{"compound": "TiTa2Si2", "space_group": "P4/mbm", "method": "r2SCAN", "density of states within about 0.2 eV of the Fermi energy [states/eV per atom]": 0.251}
{"compound": "Ge7Pb3", "space_group": "R3m", "method": "r2SCAN", "density of states within about 0.2 eV of the Fermi energy [states/eV per atom]": 0.258}
{"compound": "Cd2Ni3Si", "space_group": "R-3m", "method": "r2SCAN", "density of states within about 0.2 eV of the Fermi energy [states/eV per atom]": 0.387}
{"compound": "cubic perovskite BaNbO3", "space_group": "Pm-3m", "method": "r2SCAN", "density of states within about 0.2 eV of the Fermi energy [states/eV per atom]": 0.254, "Drude ħω_p (rms average over x, y and z) [eV]": 4.671, "orientationally averaged ρλ figure of merit [10⁻¹⁶ Ω m²]": 15.26}
{"compound": "Ta3W2Mo", "space_group": "Cmm2", "method": "r²SCAN+rVV10", "density of states within about 0.2 eV of the Fermi energy [states/eV per atom]": 0.695}
{"compound": "Al2Ni", "space_group": "P2_1/m", "method": "HSE06", "density of states within about 0.2 eV of the Fermi energy [states/eV per atom]": 0.334}
{"compound": "Cd3SeSn2Te4", "space_group": "I4mm", "method": "PBEsol", "density of states within about 0.2 eV of the Fermi energy [states/eV per atom]": 0.193}
{"compound": "AuIn2Sn", "space_group": "Pm", "method": "r²SCAN+SOC", "density of states within about 0.2 eV of the Fermi energy [states/eV per atom]": 0.374, "mean carrier speed at the Fermi energy [10⁵ m/s]": 9.150}